First-principles data

[BEEF-vdW] AlMo3Zr2 in R-3m, #166, in the Zr2V3Al lattice: DOS within ~0.2 eV of E_F = 0.788 states/eV per atom